Task: estimate the r2SCAN meta-GGA result for monoclinic Bi3SbO2S4 (space group Cm).
Answer: formation energy referenced to the C2/m phases of Bi2OS2 and Sb2OS2 24.22 meV atom⁻¹